Computed values

amorphous InGaZnO4 (cooled at 270 K/ps), O atom (bonded to 1 In and 3 Zn; 3.32 Å from the defect) at an O vacancy (charge 0; the missing O was bonded to 1 In, 1 Ga and 2 Zn; nearest metals Ga at 1.5 Å, In at 1.9 Å, Zn at 2.2 Å, Zn at 2.5 Å and In at 3.5 Å)
functional: HSE06 on r2SCAN geometries
remark: such values missed their lab check; a learned potential made the glass
¹⁷O quadrupolar coupling constant C_Q: 2.88 MHz